Crystal & Space group & Method & Remark & Enthalpy of mixing ΔH$_{mix}$ from the R-3m end members V$_3$Sb$_2$ and V$_3$Bi$_2$ [meV per atom] \\
\hline
rhombohedral vanadium bismuth antimonide (V$_6$BiSb$_3$) & R3m, no. 160 & SCAN & doubtful: it includes the strain energy of another functional's geometry & 15.42 \\